Compound	Symmetry	Case	Method	Remark	Result
Ta7NbPb	Imm2	-	OFR2	doubtful: it includes the strain energy of another functional's geometry	energy of mixing ΔE_mix (reference states: Nb₈Pb and Ta₈Pb, both in space group I4/mmm) -1.982 meV atom⁻¹
Ba1 Cu2 Ni1	R3m, no. 160	-	DFT-r2SCAN	-	ΔEf 0.0 eV per atom
Cs2VF4	I4/mmm	(100) surface, 4.2 Å film	DFT-HSE06	not the ground state	total magnetic moment per atom 0.4 μB per atom
C1 Ga2 La2 Ru2	-	(100)-oriented film, about 13 Å thick (on the ordered crystal's own axes)	HSE12s+SOC	-	density of states within about 0.2 eV of the Fermi energy 0.485 states/eV per atom
Ir1 Nb8 (100)	I4/mmm, no. 139	19.4 Å film	DFT-HSE06	-	calculated VBM–CBM gap 0.0 eV
MoSi2-type Ti2Pd	I4/mmm	La substituting for Ti, 10% La	DFT-r2SCAN	-	density of states within about 0.4 eV of the Fermi energy 0.835 states/eV per atom
Na1 O2 Tl1	I4₁/amd, no. 141	-	DFT-HSE06	-	calculated minimum vertical band gap 2.690 eV
Al1 Ge1 Ir2 Mn2 Ti2	P4̄m2, no. 115	V_Ge⁰, 32-atom cell, from the pure elements	SevenNet-0 (machine-learned potential)	-	ΔEf 1.5 eV
Al1 Ga1 S1 Se1	P3m1, no. 156	2D slab, 2 layers	HSE06+D3	-	cleavage energy Ecl 0.2 J m-2
Al1 Co2 Ti1	P4/mmm, no. 123	Zr_Ti, 1 in 8	N12	-	density of states within about 0.4 eV of the Fermi energy 0.717 states/eV per atom; spin polarisation of the electronic states near the Fermi level 11.55 %; net μ_spin per cell 5.014 Bohr magnetons; maximum site-projected spin moment 0.370 Bohr magnetons
As3 Ga4 In4 Sb5	P1, no. 1	V_Ga⁰ (site 2 of 4), 32-atom cell	DFT-r2SCAN	-	mean outward displacement of first-shell atoms from the defect site -0.221 angstrom; largest host-atom relaxation distance 0.342 angstrom
Ag2In2GeO6	C2/m	-	revTPSS	-	CBM effective mass 0.39 m0
Ag2 Cl3 Na1 (001)	I4/mmm, no. 139	16.4 Å film	DFT-HSE06	-	surface energy per unit area 0.1 J m-2
Al1 Ca2 Ge4 Pt3	P4̄m2, no. 115	V_Pt⁰ (8-fold site), 30-atom cell	DFT-HSE06	-	density of states within about 0.4 eV of the Fermi energy 0.323 states/eV per atom
Ag1 C1 Ru1 Y2	P4/mmm, no. 123	N_C, 1 in 6	DFT-r2SCAN	-	a-axis lattice constant 4.973 angstrom; unit-cell parameter c 3.870 angstrom; average distance from the dopant site to its 2 nearest neighbors 1.969 angstrom; relative change in mean atomic volume -0.704 %
Hf3Ti3C2N4	P3m1	-	HSE12s	-	density of states within about 0.4 eV of the Fermi energy 0.256 states/eV per atom